Calculated properties

## MnPuI$_6$ (space group P$\bar{3}$1m)
HSE06 results
calculated bandgap energy: 1.10 eV

## Cs$_4$RbCa$_3$Br$_{12}$ (space group Im$\bar{3}$m)
r2SCAN+rVV10 results
electric field gradient V$_{zz}$ at Cs: 0.04 ×10²¹ V/m²
η$_Q$(Cs): 0.00
Cs quadrupolar coupling constant C$_Q$ (absolute value): 0.0037 MHz
highest Cs NQR frequency: 0.0008 MHz
electric field gradient V$_{zz}$ at Rb: 0.00 ×10²¹ V/m²
electric field gradient V$_{zz}$ at Ca: -3.27 ×10²¹ V/m²